Computed values

When Mg on Si's site next to P on C's site in 4H-SiC [P63mc] (4H polytype, charge +2, spin 3/2, on the quasi-cubic site of C and the quasi-cubic site of Si, about C3v symmetry, nucleus: C with 3 Si at 1.85 to 1.89 Å and 1 Mg at 2.09 Å, with the most spin, mean of 3 alike) is calculated with r²SCAN on HSE06 geometries (remark: in a test radical the isotropic part was over 25% off the all-electron value), the ¹³C Fermi contact term a is 28.3 MHz and the axial component b of the carbon-13 hyperfine tensor (A∥ = a + 2b) is 16.6 MHz. When the reaction AlH2(Me-amd)* → AlH(Me-amd)* + H* on Co(0001) (Me-amd: N,N'-dimethylacetamidinate) is calculated with rev-vdW-DF2 (remark: this method missed its lab check; the barrier may be too low, as DFT didn't follow the whole path), the forward activation barrier from the adsorbed reactant is 0.14 eV and the transition-state energy relative to the gas-phase reactant is -2.18 eV. When Ga_As near the HfO2/GaAs(110) interface (1.1 Å deep in GaAs, measured from interface 1 (upper (110) face of GaAs against HfO2), 3 Ga + 1 Hf neighbours) is calculated with hybrid DFT (HSE06) (remark: one site in one model; not converged with the cell's size; this method missed its lab check), the vertical trap level above E_V of GaAs, charge state -1 → -2 is 1.61 eV, the reorganisation energy released in charge state -2 after vertical charge transition from -1 is 0.57 eV, the vertical trap level above E_V of GaAs, charge state -2 → -1 is 0.38 eV, the reorganisation energy released in charge state -1 after vertical charge transition from -2 is 0.66 eV and the mass-weighted structural difference between the equilibrium geometries in charge states -1 and -2 is 5.9 amu^½ Å. When the reactant complex of the gas-phase protolysis Nb((CH3)3CN)(N(CH3)2)3 + CH3OH → Nb((CH3)3CN)(N(CH3)2)2(CH3O) + HN(CH3)2 (singlet spin state) is calculated with PW6B95-D3(BJ)//ωB97X-D3(BJ) (remark: not checked against measurements), the enthalpy change from the free reactants at 298 K is -28.7 kJ mol⁻¹. When interstitial N paired with Ru substituting for Cu in copper dialuminide [No. 140] (θ-type cell of 96 sites, r = 3.22 Å, 2 common host neighbours, 4 Al around N) is calculated with DFT (r2SCAN), the d_min(N-Al) is 1.88 Å. When an osmium-for-silicon substitution in beta-silicon nitride (charge -1, spin 1/2, about Cs symmetry, nucleus: Si with 4 N at 1.68 to 1.76 Å, 2.97 Å from the atom with the most spin, mean of 2 alike) is calculated with hybrid DFT (HSE06) (remark: the isotropic part lacks core polarization), the smallest-magnitude principal value of the ²⁹Si hyperfine tensor is -22.4 MHz, the ²⁹Si principal hyperfine coupling constant (intermediate in magnitude) is -23.1 MHz and the largest-magnitude principal value of the ²⁹Si hyperfine tensor is -26.5 MHz. We ran RPBE//rev-vdW-DF2 on Ni(dmap)2 adsorbed on Al/Ni-terminated NiAl(110) precovered with 4.9 Al(CH3) per nm² (1.64 nm² cell, dmap: 1-dimethylamino-2-propoxide) (remark: the same calculation in rev-vdW-DF2 missed its lab check on clean surfaces; the layer rearranges into a higher form than its reference, and a lower one may exist; an adsorbed state may be short-lived) and found that its adsorption energy E_ads (negative = bound) is 1.89 eV and its adsorption energy difference from the bare surface (positive if weaker) is 2.18 eV. We ran harmonic transition-state theory on rev-vdW-DF2 on the reaction SiCl4* → SiCl3* + Cl* on Si-terminated PtSi(011) (axes b < a < c) precovered with 3.8 CH2CHCH2 per nm² (simulation cell of 1.58 nm² in the surface plane) (remark: this method missed its lab check on clean surfaces' barriers; the barrier may be too high, as the path starts above the reactants' lowest state; the barrier may be too low, as DFT didn't follow the whole path; may be too fast, as any rise to the separated fragments isn't counted) and found that its decadic logarithm of the forward rate coefficient in s⁻¹ at 200 °C is -0.6, its decadic logarithm of the forward rate coefficient in s⁻¹ at 300 °C is 1.8, its decadic logarithm of the forward rate coefficient in s⁻¹ at 400 °C is 3.5 and its log10 of the reactive uptake coefficient at 300 °C, excluding site blocking by the layer is -10.1. When the band of the skeletal bend at N bonded to two C and two Cu (mixed with the antisymmetric Cu-N stretch of N bonded to two C and two Cu; the lower in wavenumber of 2 such; one mode per cell) at the reacting site after the step SiMe3(NMe2) → SiMe3* + NMe2* on bare (111)-oriented Cu (lateral cell size 0.9 nm²) is calculated with r²SCAN+rVV10 (remark: such values missed their lab check in r2SCAN+rVV10; the product may have lower forms), the harmonic frequency is 374 1/cm and the harmonic wavenumber after deuteration (H → D) is 333 1/cm. When SiHCl3(ads) → SiHCl2(ads) + Cl(ads) on C54 TiSi2(111) (Si termination, CH3CH(CH3)O precoverage 4.4 nm⁻²) (simulation cell of 1.36 nm² in the surface plane) is calculated with harmonic transition-state theory on optB88-vdW//rev-vdW-DF2 (remark: the same calculation in rev-vdW-DF2 missed its lab check on clean surfaces' barriers; the surface itself rearranges; the layer rearranges into a higher form than its reference, and a lower one may exist; an adsorbed state may be short-lived; the layer has a lower arrangement that the search missed; counts from the reactant's rearranged layer; the search may have missed a lower arrangement of the layer; the barrier may be too low, as DFT didn't follow the whole path; a lower path may have been missed), the log10(k_rev/s⁻¹) at 300 °C, per site at unit coverages is 5.9. When a magnesium-for-gallium substitution adjacent to a magnesium-for-gallium substitution in gallium phosphide (charge -1, spin 1/2, about C2v symmetry, nucleus: P with 4 Ga at 2.36 to 2.37 Å, 7.71 Å from the atom with the most spin, mean of 2 alike) is calculated with r²SCAN on HSE06 geometries (remark: probably depends on the cell's size; the isotropic part lacks core polarization), the ³¹P isotropic hyperfine interaction a_iso is 14.8 MHz and the ³¹P dipolar HFC A_dip (A∥ = A_iso + 2A_dip) is 10.5 MHz. When a near-interface V_As–H defect at Al2O3 on the cation-terminated In0.5Ga0.5As(001) surface (In0.5Ga0.5As side, 7.9 Å from interface 1, i.e. the upper (001) face of In0.5Ga0.5As with cation termination meeting Al2O3) is calculated with HISS (remark: one site in one model; not checked against measurements), the passivation reaction energy relative to H2 molecules, with the Fermi level at In0.5Ga0.5As midgap (negative if exothermic) is -0.13 eV. We ran LAK on r²SCAN geometries on a Ga atom (bonded to 4 O; 3.78 Å from the defect) at an O vacancy (charge +2; the missing O was bonded to 4 In; nearest metals In at 2.3 Å, In at 2.4 Å, In at 2.5 Å, In at 2.8 Å and In at 3.0 Å) in amorphous InGaO_x (In/Ga = 2/1) (remark: such values missed their lab check; a learned potential made the glass) and found that its ⁷¹Ga QCC (C_Q) is -9.7 MHz. We ran DFT (r2SCAN) on the F-43m GaP host with silicon incorporated at 3.12% of the gallium lattice positions (7.7×10²⁰ cm⁻³) (non-SOC calculation, ordered array of neutral impurities, host at its undoped r2SCAN lattice constants) (remark: not checked against measurements) and found that its ΔE_V on doping (host-core aligned) is -0.056 eV, its unfolded weight at the valence band edge E_v is 98 %, its percentage contribution of silicon to the valence band maximum (VBM) is 0.3 %, its CBM energy of the doped crystal relative to the pristine CBM, after alignment at the host cores is -0.109 eV, its fraction of spectral weight preserved at the conduction band edge is 89 % and its Si-projected weight of the conduction-band edge is 4.7 %. We ran hybrid DFT (HSE06) on an osmium-for-titanium substitution in rutile (titanium dioxide) (charge +2, spin 1, about C2h symmetry, nucleus: Os with 6 O at 1.87 to 1.95 Å, part of the defect and with the most spin) (remark: transition-metal guests' couplings missed their lab check; much of the isotropic part may be the PAW potential's error; the PAW potential made test molecules' isotropic parts too large; the orbital term is left out, and may be large; the isotropic part lacks core polarization; in a test radical the isotropic part was over 25% off the all-electron value) and found that its isotropic part of the ¹⁸⁹Os hyperfine tensor is -320 MHz. When the entrance-channel complex of the gas-phase Ru(CH2CHCHCH2)(CO)2 + CH3CH2I → Ru(CH2CHCHCH2)(C2H5)I(CO)2 oxidative addition (singlet spin state) is calculated with PBE0-D3(BJ)//ωB97X-D3(BJ) (remark: not checked against measurements), the enthalpy change from the free reactants at 298 K is -89.2 kJ mol⁻¹.